Simulation summary

a-SiO2 (4.1 OH/nm²), reaction O-H* + MoCl5 → O-MoCl4* + HCl at a full inhibitor layer of 1,3-dimethylimidazol-2-ylidene (bound by IMe + H* → C5H9N2*; 0.7 per nm²), 1.45 nm² cell, gas at 10 Pa
functional: transition-state theory on HSE06-D3(BJ)//r2SCAN+rVV10
remark: not checked against measurements; one patch of a glass that a learned potential made; the slab has a lower form; with estimated vibrations
log10 of the net rate per site in s⁻¹, ignoring competing reactions (250 °C): -6.3
log10 of the net rate per site in s⁻¹, ignoring competing reactions (400 °C): -1.9
log10 of the net rate per site in s⁻¹, ignoring competing reactions (550 °C): 0.7